First-principles data

At the transition-state theory on r²SCAN+rVV10 level, the reaction [C4H10O3P]* + Ru(PhEt)(Et-chd) → [C4H10O3P]Ru(PhEt)* + Et-chd (Ru(PhEt)(Et-chd) = (1-ethyl-1,4-cyclohexadiene)(ethylbenzene)ruthenium) at a full inhibitor layer of butylphosphonic acid (bound by BuPO3H2 + OH* → PC4H10O3* + H2O; 3.4 per nm²), less one molecule per cell, on amorphous SiO2 with 4.1 OH per nm² (1.45 nm² cell, gas at 10 Pa) (remark: not checked against measurements; a spectator ligand has slipped on or left its metal; from a constrained structure, not a true saddle; one patch of a glass that a learned potential made; the constraint may raise the top; the products lie above the transition state; the separated products may be too high; the slab has a lower form; with estimated vibrations) shows a log10 of the net rate per site in s⁻¹ at 150 °C, ignoring competing reactions of -24.8, a log10 of the net rate per site in s⁻¹ at 250 °C, ignoring competing reactions of -19.4 and a log10 of the net rate per site in s⁻¹ at 350 °C, ignoring competing reactions of -16.3.